First-principles data

isolated iridium adatom on the (110) surface of copper subjected to 1.5% tensile biaxial strain by r2SCAN+rVV10 (remark: the adatom is metastable, as it's lower once it enters or rearranges the surface) -> distance to the nearest Cu atom (at its lowest site) 2.40 Å, height above the clean surface's outermost atom (at its lowest site) 1.14 Å, Bader charge (at its lowest site) -0.56 e, magnitude of its Hirshfeld spin moment (at its lowest site) 0.28 μB